| compound | space group | system | functional | remark | result |
|---|---|---|---|---|---|
| monoclinic HfO$_{2}$ | P2$_{1}$/c, no. 14 | Sn$_{Hf}$-C$_{O}$, on the O site with 3 Hf neighbours at a mean 2.08 Å, net spin 1 μB at charge +3 and 0 μB at charge +2 | r2SCAN meta-GGA | it has rearranged away from the named sites; one charge is never the lowest (negative U); this method missed its lab check | transition level ε(3+/2+) measured from the VBM 1.47 eV; transition level ε(3+/2+) measured down from the CBM 3.11 eV |
| tetragonal TiBaO$_{3}$ | P4mm, no. 99 | Ca$_{Ti}$ | r²SCAN with HSE06 band edges + a polaron self-interaction correction | the perfect host is probably unstable at 0 K; a charge may not be stable; the host's gap is unsure; the carriers probably lie mostly on the host's atoms | acceptor ionization energy (0/−) 0.28 eV; transition level ε(0/−) measured down from the CBM 3.03 eV; transition level ε(−/2−) measured from the VBM 0.45 eV; transition level ε(−/2−) measured down from the CBM 2.85 eV |
| Aurivillius-phase Ta$_{2}$Bi$_{2}$SrO$_{9}$ | Cmc2$_{1}$, no. 36 | Er$_{Ta}$ | DD-RSH-CAM | 4f levels left out | transition level ε(0/2−) measured from the VBM 1.60 eV; transition level ε(0/2−) measured down from the CBM 2.83 eV |
| Nb substituting for W next to C substituting for Se in free-standing single-layer 2H-WSe$_{2}$ | - | - | r²SCAN+rVV10 | such values missed their lab check | transition level ε(+/0) measured from the VBM -0.21 eV; donor ionization energy (+/0) 1.91 eV; charge-state transition energy E(+1/0) on the absolute vacuum scale -5.56 eV; acceptor ionization energy (0/−) 0.57 eV; transition level ε(0/−) measured down from the CBM 1.13 eV; charge-state transition energy E(0/-1) on the absolute vacuum scale -4.77 eV |